ZrNa<sub>2</sub>F<sub>6</sub> in P-31m, no. 162, neutral Na vacancy defect (Vac<sub>Na</sub>), vs. pure elements, 27 atoms/cell; DFT (LDA) (remark: doubtful: it includes the strain energy of another functional's geometry); defect formation energy 7.19 eV
Ga<sub>2</sub>Te<sub>5</sub> in Cmc2<sub>1</sub>, no. 36; SevenNet-l3i5+D3(BJ) (machine-learned potential); compression modulus 24 GPa
Ga<sub>3</sub>Al<sub>3</sub>PAs<sub>2</sub>Sb<sub>3</sub> in Cm, no. 8; MACE-MPA-0 (machine-learned potential); compression modulus 58 GPa
D022 Al<sub>3</sub>Ti; optB88-vdW; D(E) averaged from about 0.4 eV below to about 0.4 eV above E<sub>F</sub> 0.479 states/eV per atom
Al<sub>4</sub>InY<sub>5</sub> (110) in P4/mmm, no. 123, d<sub>slab</sub> = 7.6 Å; DFT (LDA); work function 3.91 eV
PtAsN in P2<sub>1</sub>3, no. 198; TASK; theoretical bandgap 0.98 eV
Ga<sub>5</sub>N<sub>4</sub>As in R3m, no. 160, P atom occupying a N lattice site (P<sub>N</sub>) (site 2 of 4), on 1 of 16 sublattice sites; DFT (LDA) (remark: doubtful: it includes the strain energy of another functional's geometry); energy of substitution 1.78 eV
CsGeTaS<sub>5</sub> (100) in P-1, no. 2, d<sub>slab</sub> = 13.2 Å; DFT-HSE06; average nearest-neighbor distance 2.392 angstrom; z<sub>max</sub> − z<sub>min</sub> of the slab's atomic positions 12.17 angstrom; shortest interatomic contact 2.194 angstrom
Sn2HgS3 in I4/mmm, (100) surface, 3.9 Å film; DFT-HSE06 (remark: doubtful: it includes the strain energy of another functional's geometry); surface energy γ 0.06 J m-2
Au<sub>3</sub>Ti<sub>2</sub> in I4/mmm, no. 139; N12; net magnetic moment μ 0.00 Bohr magnetons per atom
Ni<sub>9</sub>TiSb<sub>2</sub> in P4/mmm, no. 123; DFT-PBEsol; D(E) averaged from about 0.4 eV below to about 0.4 eV above E<sub>F</sub> 0.639 states/eV per atom
BiIn<sub>6</sub>Ti<sub>15</sub>As<sub>2</sub> in Fmmm, no. 69; DFT-r2SCAN; atomic volume 17.8 A^3/atom
WCo2Ni in I4/mmm, (100) surface, 7.2 Å film; DFT-r2SCAN; D(E) averaged from about 0.2 eV below to about 0.2 eV above E<sub>F</sub> 1.375 states/eV per atom
ZrCaO<sub>3</sub> in R-3, no. 148; SevenNet-0 (machine-learned potential); softest optical mode frequency at q = 0 (negative if unstable) 142.3 1/cm
Mg2InGa in P4/mmm, neutral Ga vacancy, 32-atom cell, from the pure elements; DFT-r2SCAN; defect formation energy 0.66 eV
SrTiF5 in C2/c, neutral F interstitial, 28-atom cell, from the pure elements; r²SCAN+rVV10; defect formation energy -3.74 eV